When monoclinic Sc2InGa3N6 (Pm) (-1% biaxial strain in the (001) plane) is calculated with PET-OMAD-S (machine-learned potential), the energy relative to the unstrained cell is 3.005 meV/atom and the mean in-plane stress, positive in tension is -4.669 GPa. When monoclinic CrMnV2O8 (C2/m) (+0.5% biaxial strain in the (001) plane) is calculated with MACE-MPA-0 (machine-learned potential), the volume is 12.7 Å³/atom.